DFT results

bare TiN(100) versus amorphous Si3N4 with 4.3 NH2 and 4.3 NH per nm², initial uptake of bis(ethylcyclopentadienyl)ruthenium after the inhibitor acetic acid (100 Pa; a layer with a one-molecule gap in each cell wherever it stays), precursor at 10 Pa; transition-state theory on rev-vdW-DF2//r2SCAN+rVV10 (no better than guessing on published processes) (remark: this method missed its lab check on sticking probabilities; first steps on ideal surfaces, not a film's selectivity; one patch of a glass that a learned potential made; the slab has a lower form; this approach missed its lab check on selectivity; uptake on Si3N4 is rough; uptake on TiN(100) is rough); log10 of the uptake rate ratio, TiN(100) versus Si₃N₄, 150 °C: 19.1; log10 of the uptake rate ratio, TiN(100) versus Si₃N₄, 250 °C: 15.5; log10 of the uptake rate ratio, TiN(100) versus Si₃N₄, 350 °C: 13.1